Simulation summary

Within HSE06-D3(BJ)//r2SCAN+rVV10, the etch step SF4(g) → F (on 1 Ge) + SF3 (on 1 Ge) (SF4 breaking its S-F bond) on bare Ge(111), with adatoms and rest atoms (2×2) (1.66 nm² cell) (remark: not checked against measurements) is found to have an adsorption energy of the pre-reaction complex (negative if exothermic) of -0.37 eV and a reaction energy from separated reactants to product of -2.21 eV.